Calculated properties

## CaZn$_{2}$Sb$_{2}$ (P$\bar{3}$m1), P = 4 GPa
PBE results
change in cell volume: -7.437 %

## ordered CuIn$_{0.5}$Al$_{0.5}$O$_{2}$ (P$\bar{6}$m2), P = 4 GPa
PBEsol results
change in cell volume: -2.668 %

## ScInO3 (R32), at 4 GPa
PBEsol results
change in cell volume: -2.144 %

## RbAgI2 (P-3m1), at 2 GPa
PBEsol results
change in cell volume: -6.934 %

## BaCaTiNbO$_{6}$ (P4mm), P = 10 GPa
PBE results
change in cell volume: -5.256 %

## La$_{3}$Ti$_{2}$N$_{3}$O$_{4}$ (I$\bar{4}$m2), P = 4 GPa
PBEsol results
change in cell volume: -2.017 %

## Ge2SiC (P3m1), at 12 GPa
r2SCAN results
change in cell volume: -10.48 %

## Si$_{3}$CGe$_{2}$ (P3m1), P = 4 GPa
PBEsol results
change in cell volume: -3.926 %

## Ge$_{6}$Si$_{5}$C (P3m1), P = 5 GPa
PBEsol results
change in cell volume: -5.109 %

## magnesium metagermanate (R32), P = 4 GPa
PBE results
change in cell volume: -2.202 %

## LiMo$_{3}$S$_{6}$ (P$\bar{3}$m1), P = 3 GPa
PBE+D3(BJ) results
change in cell volume: -4.168 %

## Sb$_{2}$S$_{2}$Te (I4/mmm), P = 3 GPa
PBE results
change in cell volume: -5.381 %

## Si$_{3}$C (R3m), P = 5 GPa
PBEsol results
change in cell volume: -3.877 %

## ordered Ge$_{1.5}$Si$_{0.5}$C (P3m1), P = 8 GPa
r2SCAN results
change in cell volume: -7.331 %

## BaHfH6 (R-3m), at 1.5 GPa
PBE results
change in cell volume: -1.786 %

## HfZr2TiO8 (P-4m2), at 4 GPa
PBEsol results
change in cell volume: -1.988 %